Calculated properties

At the r²SCAN+rVV10 level, the (001) surface of Ni3Cu4 [C2/m] (10.4 Å film) shows a density of states within about 0.2 eV of the Fermi level of 0.750 states/eV per atom, a spin polarisation near the Fermi level of -52.72 % and a largest spin moment on one atom of 0.686 μB.